Simulation summary

Within r2SCAN meta-GGA, YPd5Sb [P4/mmm] (remark: metallic, and in good metals electrons carry most of the heat) is found to have a bulk-to-shear modulus ratio of 2.92, a longitudinal sound velocity vL of 4.50 km/s, a transverse wave speed cT of 2.18 km/s, a Debye velocity of 2.45 km/s, a ΘD of 278 K and a κph,min of 0.72 W/mK.